Simulation summary

Calculations on gaseous CI3 with PBE0-D3(BJ) yield a C-I bond length (central atom to ligand) of 2.058 Å, an intrinsic atomic orbital charge on the central C of -0.61 e and a q(C) of the central atom from Bader analysis of -0.67 e.
Calculations on α-Ti3SiC2 with r²SCAN (remark: not checked against measurements) yield a relative Fermi surface area of closed electron-like pockets of 60 % and a fraction of the Fermi surface area on open sheets of 40 %.
With detailed balance with unit sticking on r²SCAN+rVV10//rev-vdW-DF2, we obtain for the Si(CH3)3(N(C(CH3)(NCH3))(CH3)) adsorbate on a Cu(111) slab (remark: the same calculation in rev-vdW-DF2 missed its lab check on binding energies) a desorption rate constant at 200 °C, log10(k/s⁻¹) of 6.3, a desorption rate constant at 300 °C, log10(k/s⁻¹) of 8.5 and a desorption rate constant at 400 °C, log10(k/s⁻¹) of 10.1.
Calculations on the germanium–boron complex (GeSi–BSi) in alpha-quartz SiO2 (charge +1, spin 1, about C1 symmetry, nucleus: O with 1 B at 1.46 Å and 1 Si at 1.69 Å, with the most spin) with HSE (remark: HSE06, which gave the structure, may spread the hole too far) yield a principal component of A(¹⁷O) with the smallest absolute value of 25.4 MHz, a ¹⁷O A-tensor eigenvalue of intermediate magnitude of 25.6 MHz, a ¹⁷O A-tensor eigenvalue of largest magnitude of -113 MHz and a core contribution to the ¹⁷O Fermi contact term of 38.8 MHz.
Calculations on an ordered monolayer of the alkyne C6H10 (R-C≡CH → RCC* + ½ H2, R = butyl) on unmodified cobalt (0001) (packing density 5.44 molecules/nm², 2 per supercell) with rev-vdW-DF2 (remark: this kind of calculation missed its lab check; such tilts were far too large) yield a tail tilt ⟨θ⟩ from the surface normal of 24.5 °.
With scalar-relativistic MP2, we obtain for an isolated pair of neutral Rh and Hf atoms (lowest electronic state found, relative to the separate atoms) (remark: not checked against measurements; lacks spin-orbit coupling, which matters here; less sure, as one determinant describes the pair poorly) an interaction energy at a separation of 1.2 Å of 72.03 eV.
Calculations on a single gas-phase pair of neutral In and Pb atoms (pair energy minus the sum of the isolated-atom energies, lowest state found) with scalar-relativistic ωB97M-V (remark: not checked against measurements; lacks spin-orbit coupling, which matters here) yield an interaction energy at a separation of 2 Å of 4.052 eV, an interaction energy at a separation of 2.2 Å of 0.925 eV, an interaction energy at a separation of 2.4 Å of -0.737 eV and an interaction energy at a separation of 2.6 Å of -1.445 eV.
Calculations on Al(C2H5)3 adsorbed on NiAl(110) exposing both Al and Ni atoms with RPBE//rev-vdW-DF2 (remark: the same calculation in rev-vdW-DF2 missed its lab check) yield an E_ads (negative if bound) of 0.16 eV and an E_f [reference phases: Al(s), CH4(g), H2(g)] of 5.12 eV.
With a collision-limit estimate on CCSD(T)//PBE0-D3(BJ), we obtain for the gas-phase reaction ZrCl(NH2)3 → Zr(NH2)3 + Cl (remark: not checked against measurements) a log10 of an upper bound on the high-pressure rate constant in s⁻¹ at 200 °C of -38.9, a log10 of an upper bound on the high-pressure rate constant in s⁻¹ at 300 °C of -29.2 and a log10 of an upper bound on the high-pressure rate constant in s⁻¹ at 400 °C of -22.4.
Calculations on Ti-substituted R3m InGaZnO4 (Ga-site fraction 6.25%, dopant density 7.7×10²⁰ cm⁻³) (crystal with separate Ga and Zn layers, neutral dopants in a periodic supercell, undoped r2SCAN lattice parameters, without SOC) with TASK on r²SCAN geometries (remark: not checked against measurements; dopant states pin the Fermi level, so the carrier count is an estimate) yield a mean energy of the lowest Ti d level in the conduction band (above the valence band edge) of 3.60 eV, a bottom of the lowest Ti d level in the conduction band (above the valence band edge) of 3.60 eV, a top of the lowest Ti d level in the conduction band (above the valence band edge) of 3.60 eV, a filling of the lowest Ti d level in the conduction band of 0.0 % and a share on Ti of the lowest Ti d level in the conduction band of 85 %.
With r²SCAN, we obtain for layered hexagonal (held flat) Ga0.75Sc0.25N with Y on 16.7% of the cation sites (stress-free, one quasi-random Ga28Sc12Y8N48 cell) (remark: not checked against measurements) a total energy relative to the wurtzite structure of 173.9 meV per formula unit.
Calculations on the reaction Ru(chd)(CO)2* → Ru(CO)2* + chd* on Al-terminated RuAl(100) (chd: 1,3-cyclohexadiene) with harmonic transition-state theory on r²SCAN+rVV10//rev-vdW-DF2 (remark: the same calculation in rev-vdW-DF2 missed its lab check on barriers; no saddle was found on the path) yield a log10 k_f(200 °C) in s⁻¹ of 4.0, a log10 k_f(300 °C) in s⁻¹ of 5.8, a log10 k_f(400 °C) in s⁻¹ of 7.0 and a log10 of the reverse rate coefficient in s⁻¹ per surface site at 300 °C, for unit coverages of the reacting species of 5.1.
Calculations on a free-standing [100] NW (diameter 0.49 nm) of TaP in I41md (4 atoms per unit cell, composition Ta2P2, T = 300 K, transport along the wire axis) with PBEsol + non-self-consistent spin-orbit coupling on rescaled r²SCAN geometries (remark: not checked against measurements; gapped, so only thermal carriers conduct and the value is very unsure) yield a ballistic conductance of 0.649 G₀, a ballistic conductance per unit cross-sectional area of 0.269 ×10¹⁵ S/m², a ballistic conductance per unit area normalised by its bulk value of 7.51 and a (σ/τ)/(σ/τ)_bulk at equal constant τ of 3.14.
With CCSD(T)//ωB97X-D3(BJ), we obtain for the gas-phase dissociative electron attachment e⁻ + MoCpMe → MoCp⁻ + CH3 (remark: not checked against measurements; some of this molecule's thresholds have a large triples correction) a minimum energy thermochemically required for the reaction at 0 K of 2.03 eV.
With B2GP-PLYP-D3(BJ)//ωB97X-D3(BJ), we obtain for the gas-phase dissociation CdH → Cd + H (remark: not checked against measurements) a 0 K bond dissociation energy of 0.61 eV.
Calculations on Zr9Ni11 in I4/m (r2SCAN lattice parameters and atomic positions) with r²SCAN yield an average carrier speed at the Fermi level of 2.45 ×10⁵ m/s.
With HSE06 on r²SCAN geometries, we obtain for a Ga atom (bonded to 4 O; 3.39 Å from the defect) at an O vacancy holding one H (charge +1; as H on metal; the missing O was bonded to 1 In and 2 Ga; nearest metals In at 2.0 Å, Ga at 2.7 Å, Ga at 2.9 Å, Zn at 3.2 Å and Zn at 3.3 Å) in low-density a-InGaZnO4 (ρ = 4.75 g/cm³) (remark: such values missed their lab check; a learned potential made the glass; includes a lasting rearrangement of the glass) a C_Q (e²qQ/h) of ⁷¹Ga of -15.1 MHz.
With r²SCAN, we obtain for an O atom (bonded to 3 In and 1 Zn at 1.99 to 2.26 Å) in amorphous indium gallium zinc oxide with an atomic ratio of In:Ga:Zn = 5:1:6 (melt-quench model no. 2, without defects) (remark: such values missed their lab check; a learned potential made the glass) a ¹⁷O NMR quadrupolar coupling parameter C_Q of 3.26 MHz and a quadrupolar asymmetry parameter η_Q of 0.85.
With DD-PBE0 on HSE06 geometries, we obtain for Fe on Si's site in diamond cubic Si in Fd-3m (charge -1, spin 5/2, about Td symmetry, nucleus: Si with 4 Si at 2.35 to 2.36 Å, 7.7 Å from the atom with the most spin, mean of 12 alike) (remark: the isotropic part lacks core polarization) an A_iso(²⁹Si) of -1.09 MHz and an axial spin-dipolar term b of the ²⁹Si A-tensor (A∥ = a_iso + 2b) of -0.24 MHz.
Calculations on a pair of identically oriented H-MoTe2 monolayers gliding over each other from AbA BcB to AbA CaC stacking (under a normal load of 8 GPa, stacking sequence read from the bottom, uppercase = anion) with LDA (remark: not checked against measurements) yield a 2D elastic stiffness constant C11 of the monolayer of 96.5 N/m and a 2D elastic stiffness constant C12 of the monolayer of 20.2 N/m.
With scalar-relativistic r²SCAN, we obtain for an isolated pair of neutral Cu and Ba atoms (lowest electronic state found, classical scattering by the repulsive part of the potential, Cu striking Ba at rest, by laboratory energy) (remark: not checked against measurements) a −(1/N)(dE/dx)_n at E = 146 eV of 275 eV Å², a −(1/N)(dE/dx)_n at E = 439 eV of 531 eV Å², a −(1/N)(dE/dx)_n at E = 1463 eV of 1010 eV Å² and a −(1/N)(dE/dx)_n at E = 4388 eV of 1600 eV Å².
With ωB97M-V//ωB97X-D3(BJ), we obtain for the gas-phase dissociative electron attachment e⁻ + ScEtCl2 → ScCl2 + C2H5⁻ (remark: not checked against measurements; unsure, as CCSD(T) disagrees) a minimum energy thermochemically required for the reaction at 0 K of 3.10 eV.
Calculations on an unsupported (011) nanosheet comprising 8 cationic layers of orthorhombic Pca21-HfO2 (polarization along c, 1 OH⁻ adsorbed on the positive surface and 1 H⁺ on the negative surface per 37 Å² cell) with r²SCAN on r²SCAN+rVV10 geometries (remark: not checked against measurements) yield a surface energy σ (mean of both faces, relative to the crystal and free H2O at 0 K) of 1.24 J/m^2, an E_rel w.r.t. monoclinic P21/c bulk and H2O(g) at 0 K of 421.6 meV per cation and an E_rel of the parent crystal (reference: bulk monoclinic P21/c) of 61.7 meV per cation.
With r²SCAN, we obtain for a Ga atom (bonded to 5 O at 1.85 to 1.99 Å) in amorphous In-Ga-Zn oxide (In:Ga:Zn = 3:1:1) (defect-free, quenched sample 2) (remark: such values missed their lab check; a learned potential made the glass; the sign means little, as η is near 1) a C_Q (e²qQ/h) of ⁷¹Ga of 14.6 MHz and a quadrupolar asymmetry parameter η_Q of 0.99.